First-principles data

Experiment gives unstrained MnAl (τ (L1_0), P4/mmm) a density of 5.2 g/cm³. Experiment gives unstrained MnAl (τ, tetragonally distorted CsCl type, P4/mmm) a = 2.77, c = 3.54 Å. r²SCAN gives L10 MnAl (under biaxial strain of -1.6% in the (110) plane) an a of 2.710 Å, a lattice parameter c of 3.594 Å, a ρ of 5.157 g/cm3, an avg. NN distance rNN of 2.607 Å, a minimum first-shell distance around Al of 2.607 Å and a distance from Al to its farthest first-shell neighbor of 2.710 Å.
r2SCAN+rVV10 predicts that HfZrNbTe6 (P3m1) (under biaxial strain of -0.8% in the (0001) plane) has an a of 3.851 Å, a lattice parameter c of 20.40 Å, a ρ of 7.149 g/cm3, an avg. NN distance rNN of 2.857 Å, a minimum first-shell distance around Zr of 2.881 Å and a distance from Zr to its farthest first-shell neighbor of 2.883 Å.
r²SCAN predicts that InAl4AsSb4 (R3m) has an a of 4.352 Å, a lattice parameter c of 53.37 Å, a ρ of 4.466 g/cm3, an avg. NN distance rNN of 2.629 Å, a minimum first-shell distance around Sb of 2.655 Å and a distance from Sb to its farthest first-shell neighbor of 2.818 Å.
r²SCAN predicts that CaNiCN (P4/nmm) has an a of 3.443 Å, a lattice parameter c of 7.414 Å, a ρ of 4.716 g/cm3 and an avg. NN distance rNN of 1.788 Å.
Experimentally, BAs (F-43m) has a = 4.777 Å and a density of 5.22 g/cm³ (zincblende, 300 K). r²SCAN gives cubic BAs (F-43m) an a of 4.787 Å, a ρ of 5.192 g/cm3, an avg. NN distance rNN of 2.073 Å, a minimum first-shell distance around B of 2.073 Å and a distance from B to its farthest first-shell neighbor of 2.073 Å.
HSE06 gives Zn2SSe (P-4m2) (under 3 GPa pressure) an a of 3.883 Å, a lattice parameter c of 10.96 Å, a ρ of 4.857 g/cm3, an avg. NN distance rNN of 2.366 Å, a minimum first-shell distance around S of 2.335 Å and a distance from S to its farthest first-shell neighbor of 2.335 Å.
r²SCAN gives BaMg2Au2 (I4/mmm) an a of 4.463 Å, a lattice parameter c of 12.67 Å, a ρ of 7.630 g/cm3 and an avg. NN distance rNN of 2.920 Å.
r²SCAN gives ScZn2 (P-62m) an a of 7.047 Å, a lattice parameter c of 3.552 Å, a ρ of 5.729 g/cm3 and an avg. NN distance rNN of 2.654 Å.
In experiments on PtSe2 (P-3m1), the density is 9.53 g/cm³. rVV10 gives PtSe2 (C2/m) an a of 6.577 Å, a b of 3.797 Å, a lattice parameter c of 11.09 Å, a ρ of 8.633 g/cm3, an avg. NN distance rNN of 2.565 Å and a mean nearest-neighbour (NN) distance of selenium for a coordination number of 3 of 2.567 Å.
r²SCAN predicts that Nb8AsP7 (Cmm2) (at 6 GPa) has an a of 6.646 Å, a b of 6.668 Å, a lattice parameter c of 11.33 Å, a ρ of 6.846 g/cm3, an avg. NN distance rNN of 2.518 Å and a minimum first-shell distance around P of 2.510 Å.
In experiments on unstrained MgSiN2 (Pna21), the density is 3.12 g/cm³ (X-ray density, X-ray powder diffraction). r²SCAN predicts that chalcopyrite MgSiN2 (I-42d) (under biaxial strain of +1% in the (001) plane) has an a of 4.633 Å, a lattice parameter c of 7.890 Å, a ρ of 3.153 g/cm3, an avg. NN distance rNN of 1.839 Å, a minimum first-shell distance around Si of 1.751 Å and a distance from Si to its farthest first-shell neighbor of 1.751 Å.
PBEsol gives CaAsN (P21/m) an a of 4.996 Å, a b of 3.920 Å, a lattice parameter c of 5.548 Å, a ρ of 3.975 g/cm3, an avg. NN distance rNN of 1.983 Å and a conventional-cell β of 97.30 deg.